Computed values

When TiVS2Se2 (P-3m1) is calculated with rVV10, the elastic constant C13 is 15.65 GPa, the elastic constant C33 is 48.40 GPa, the elastic constant C44 is 14.67 GPa, the largest spin moment on one atom is 0.854 μB and the Poisson's ratio (Hill average) is 0.227.

We ran PBEsol on V3Fe5 (R32, No. 155) (remark: doubtful) and found that its elastic constant C13 is 149.6 GPa, its elastic constant C33 is 358.4 GPa, its elastic constant C44 is 122.9 GPa, its largest spin moment on one atom is 1.520 μB, its Poisson's ratio (Hill average) is 0.281 and its longitudinal speed of sound in a polycrystal is 6.770 km/s.

When VMoAs2 (P-3m1, No. 164) is calculated with PBEsol, the elastic constant C13 is 149.8 GPa, the elastic constant C33 is 360.4 GPa, the elastic constant C44 is 202.4 GPa, the Drude plasma energy (mean over directions) is 3.711 eV, the Drude plasma energy (in the basal plane) is 3.524 eV and the Drude plasma energy (along c) is 4.059 eV.

We ran BEEF-vdW on AgTaCl6 (R-3, No. 148) and found that its elastic constant C13 is 10.38 GPa, its elastic constant C33 is 32.40 GPa, its elastic constant C44 is 4.72 GPa, its Poisson's ratio (Hill average) is 0.333, its longitudinal speed of sound in a polycrystal is 2.498 km/s and its transverse speed of sound in a polycrystal is 1.250 km/s.

We ran GFN1-xTB (tight binding) on ordered Sn0.1Si0.9 (I-4, No. 82) and found that its elastic constant C13 is 65.09 GPa, its elastic constant C33 is 128.8 GPa, its elastic constant C44 is 53.99 GPa, its Poisson's ratio (Hill average) is 0.284, its Vickers hardness (empirical estimate) is 6.560 GPa and its longitudinal speed of sound in a polycrystal is 7.275 km/s.

We ran r2SCAN+rVV10 on ordered Sn0.6Ge0.4S2 (P-3m1, No. 164) and found that its elastic constant C13 is 11.17 GPa, its elastic constant C33 is 28.90 GPa, its elastic constant C44 is 9.51 GPa and its Poisson's ratio (Hill average) is 0.243.

When Cs2Y2S3Te (P3m1, No. 156) is calculated with PBEsol, the elastic constant C13 is 24.05 GPa, the elastic constant C33 is 80.57 GPa, the elastic constant C44 is 23.77 GPa, the Poisson's ratio (Hill average) is 0.254, the longitudinal speed of sound in a polycrystal is 3.982 km/s and the transverse speed of sound in a polycrystal is 2.287 km/s.

We ran PBEsol on PbCrF6 (R-3m) and found that its elastic constant C13 is 45.20 GPa, its elastic constant C33 is 137.6 GPa, its elastic constant C44 is 18.08 GPa, its largest spin moment on one atom is 1.707 μB, its Poisson's ratio (Hill average) is 0.373 and its longitudinal speed of sound in a polycrystal is 3.889 km/s.

When ZnInAlTe4 (I-4, No. 82) is calculated with optB88-vdW, the elastic constant C13 is 24.72 GPa, the elastic constant C33 is 45.89 GPa, the elastic constant C44 is 26.07 GPa, the Poisson's ratio (Hill average) is 0.253, the longitudinal speed of sound in a polycrystal is 3.200 km/s and the transverse speed of sound in a polycrystal is 1.839 km/s.

When AgAu2In (P4/mmm, No. 123) is calculated with r²SCAN, the elastic constant C13 is 113.5 GPa, the elastic constant C33 is 128.6 GPa, the elastic constant C44 is 40.35 GPa, the Poisson's ratio (Hill average) is 0.435, the longitudinal speed of sound in a polycrystal is 3.096 km/s and the transverse speed of sound in a polycrystal is 1.047 km/s.

When La2InAl (P4/mmm) is calculated with HSE06, the elastic constant C13 is 43.13 GPa, the elastic constant C33 is 71.12 GPa, the elastic constant C44 is 48.16 GPa, the Poisson's ratio (Hill average) is 0.261, the longitudinal speed of sound in a polycrystal is 3.939 km/s and the transverse speed of sound in a polycrystal is 2.239 km/s.

We ran PBEsol on Al3In3P4As2 (P3m1, No. 156) and found that its elastic constant C13 is 39.72 GPa, its elastic constant C33 is 137.3 GPa, its elastic constant C44 is 31.11 GPa, its Poisson's ratio (Hill average) is 0.285, its Vickers hardness (empirical estimate) is 5.396 GPa and its longitudinal speed of sound in a polycrystal is 5.393 km/s.

We ran HSE06 on NbCuIn2 (P4/mmm) and found that its elastic constant C13 is 85.98 GPa, its elastic constant C33 is 197.5 GPa, its elastic constant C44 is 71.09 GPa, its Poisson's ratio (Hill average) is 0.270, its longitudinal speed of sound in a polycrystal is 4.827 km/s and its transverse speed of sound in a polycrystal is 2.711 km/s.

We ran LDA on TiSeHI (R3m) and found that its elastic constant C13 is 13.22 GPa, its elastic constant C33 is 50.54 GPa, its elastic constant C44 is 12.33 GPa and its Poisson's ratio (Hill average) is 0.249.

When AgZn2AlTe4 (I-42m) is calculated with HSE06, the elastic constant C13 is 38.00 GPa, the elastic constant C33 is 64.56 GPa, the elastic constant C44 is 28.27 GPa, the Poisson's ratio (Hill average) is 0.304, the longitudinal speed of sound in a polycrystal is 3.726 km/s and the transverse speed of sound in a polycrystal is 1.977 km/s.

We ran LDA on ScAgSe2 (P-42_1m, No. 113) and found that its elastic constant C13 is 62.37 GPa, its elastic constant C33 is 95.44 GPa, its elastic constant C44 is 43.56 GPa, its Poisson's ratio (Hill average) is 0.301, its longitudinal speed of sound in a polycrystal is 4.345 km/s and its transverse speed of sound in a polycrystal is 2.320 km/s.

We ran HSE06 on MgZr2Si (P4/mmm) and found that its elastic constant C13 is 84.32 GPa, its elastic constant C33 is 127.8 GPa, its elastic constant C44 is 89.11 GPa, its Poisson's ratio (Hill average) is 0.288, its longitudinal speed of sound in a polycrystal is 5.760 km/s and its transverse speed of sound in a polycrystal is 3.143 km/s.

We ran PBEsol on ZnSc2HfO6 (R-3) and found that its elastic constant C13 is 56.65 GPa, its elastic constant C33 is 153.2 GPa, its elastic constant C44 is 24.41 GPa, its Poisson's ratio (Hill average) is 0.312, its longitudinal speed of sound in a polycrystal is 5.914 km/s and its transverse speed of sound in a polycrystal is 3.089 km/s.

We ran r²SCAN on CaSiN2 (I-42d) and found that its elastic constant C13 is 115.1 GPa, its elastic constant C33 is 146.8 GPa, its elastic constant C44 is 121.5 GPa, its Poisson's ratio (Hill average) is 0.263, its longitudinal speed of sound in a polycrystal is 8.926 km/s and its transverse speed of sound in a polycrystal is 5.065 km/s.

When ordered ZnSe0.25Te0.75 (R3m, No. 160) is calculated with PBEsol, the elastic constant C13 is 30.99 GPa, the elastic constant C33 is 98.29 GPa, the elastic constant C44 is 21.78 GPa, the Poisson's ratio (Hill average) is 0.297, the longitudinal speed of sound in a polycrystal is 3.900 km/s and the transverse speed of sound in a polycrystal is 2.095 km/s.

We ran BLYP on SrCoO6I (P312, No. 149) and found that its elastic constant C13 is 44.06 GPa, its elastic constant C33 is 105.4 GPa, its elastic constant C44 is 36.70 GPa, its Poisson's ratio (Hill average) is 0.279, its longitudinal speed of sound in a polycrystal is 5.543 km/s and its transverse speed of sound in a polycrystal is 3.071 km/s.

We ran PBEsol on MoRuHg (I4mm, No. 107) and found that its elastic constant C13 is 134.9 GPa, its elastic constant C33 is 225.5 GPa, its elastic constant C44 is 78.17 GPa, its Poisson's ratio (Hill average) is 0.301, its longitudinal speed of sound in a polycrystal is 4.554 km/s and its transverse speed of sound in a polycrystal is 2.428 km/s.

When ZrTiVN3 (P312) is calculated with PBEsol, the elastic constant C13 is 174.9 GPa, the elastic constant C33 is 606.1 GPa, the elastic constant C44 is 148.1 GPa, the largest spin moment on one atom is 1.048 μB, the Poisson's ratio (Hill average) is 0.250 and the longitudinal speed of sound in a polycrystal is 8.743 km/s.

When defect chalcopyrite CdAl2Te4 (I-4, No. 82) is calculated with PBEsol, the elastic constant C13 is 25.03 GPa, the elastic constant C33 is 45.13 GPa, the elastic constant C44 is 24.94 GPa, the Poisson's ratio (Hill average) is 0.261, the longitudinal speed of sound in a polycrystal is 3.231 km/s and the transverse speed of sound in a polycrystal is 1.836 km/s.